First-principles data

4H-SiC, pair made of Si-site Al and C-site P; hybrid DFT (HSE06); binding energy (Fermi level at the valence band maximum, > 0 is attractive): 0.32 eV; binding energy (Fermi level in the middle of the gap, > 0 is attractive): 0.49 eV; binding energy (Fermi level at the conduction band minimum, > 0 is attractive): 0.49 eV; binding energy (neutral pair from neutral constituents, > 0 is attractive): 3.46 eV
GaN, pair made of Ga-site Li and Ga-site Li; DFT (r2SCAN) (remark: Li_Ga–Li_Ga(-4) may not be converged); binding energy ((Li_Ga-Li_Ga)^{-4} from Li_Ga^{-2} + Li_Ga^{-2}, > 0 is attractive): -1.96 eV
monoclinic ZrO2 in P21/c, pair made of Zr-site Si and an O monovacancy; hybrid DFT (HSE06) (remark: some electrons of Si_Zr(-2) may be the host's own); binding energy (Fermi level at the conduction band minimum, > 0 is attractive): 0.53 eV
zinc-blende GaSb in F-43m, Zn on Ga's site next to a vacancy of Sb; hybrid DFT (HSE06) (remark: v_Sb can rearrange into a lower defect); binding energy (Fermi level at the valence band maximum, > 0 is attractive): 0.82 eV; binding energy (Fermi level in the middle of the gap, > 0 is attractive): 0.62 eV; binding energy (neutral pair from neutral constituents, > 0 is attractive): 1.13 eV
AlN, pair made of Al-site Mg and N-site O; PBE0; binding energy ((Mg_Al-O_N)^{+1} from Mg_Al^{0} + O_N^{+1}, > 0 is attractive): 0.57 eV; binding energy ((Mg_Al-O_N)^{0} from Mg_Al^{-1} + O_N^{+1}, > 0 is attractive): 1.15 eV
monoclinic HfO2 in P21/c, pair made of O-site S and Hf-site Si; DFT (r2SCAN) (remark: a level of S_O–Si_Hf may be missing); binding energy ((S_O-Si_Hf)^{0} from S_O^{0} + Si_Hf^{0}, > 0 is attractive): 1.98 eV
HfZrO4 in Pc, pair made of Hf-site Ga and Hf-site La, alloy with ordered site occupancy; DFT (r2SCAN) (remark: the host may rearrange around Ga_Hf–La_Hf(+1); a lower state of Ga_Hf–La_Hf(+1) may be missing; the host may rearrange around La_Hf(+1)); binding energy ((Ga_Hf-La_Hf)^{+1} from Ga_Hf^{0} + La_Hf^{+1}, > 0 is attractive): 1.23 eV
α-Al2O3 in R-3c, pair made of Al-site Ca and Al-site Y; PBE0; binding energy ((Ca_Al-Y_Al)^{+2} from Ca_Al^{+1} + Y_Al^{+1}, > 0 is attractive): 0.06 eV; binding energy ((Ca_Al-Y_Al)^{+1} from Ca_Al^{+1} + Y_Al^{0}, > 0 is attractive): 0.15 eV; binding energy ((Ca_Al-Y_Al)^{0} from Ca_Al^{0} + Y_Al^{0}, > 0 is attractive): 0.26 eV; binding energy ((Ca_Al-Y_Al)^{-1} from Ca_Al^{-1} + Y_Al^{0}, > 0 is attractive): 0.07 eV
C-type Sc2O3, pair made of an O monovacancy and H at an interstitial site; hybrid DFT (HSE06); binding energy ((V_O-H_i)^{+3} from V_O^{+2} + H_i^{+1}, > 0 is attractive): -0.35 eV; binding energy ((V_O-H_i)^{-1} from V_O^{0} + H_i^{-1}, > 0 is attractive): 0.25 eV
alpha-quartz SiO2 in P3221, Al on Si's site next to a vacancy of O; hybrid DFT (HSE06); binding energy ((Al_Si-V_O)^{+1} from Al_Si^{-1} + V_O^{+2}, > 0 is attractive): 2.96 eV; binding energy ((Al_Si-V_O)^{-1} from Al_Si^{-1} + V_O^{0}, > 0 is attractive): 0.09 eV
InGaZnO4 in P2/m, Al on Zn's site next to Li on Zn's site, an ordered alloy; DFT (r2SCAN); binding energy ((Al_Zn-Li_Zn)^{0} from Al_Zn^{+1} + Li_Zn^{-1}, > 0 is attractive): 0.47 eV
beta-Ga2O3 in C2/m, Sn on Ga's site next to a vacancy of Ga; hybrid DFT (HSE06) (remark: Sn_Ga–v_Ga can rearrange into a lower defect; the host may rearrange around v_Ga(-2); v_Ga can rearrange into a lower defect); binding energy (Fermi level in the middle of the gap, > 0 is attractive): 1.50 eV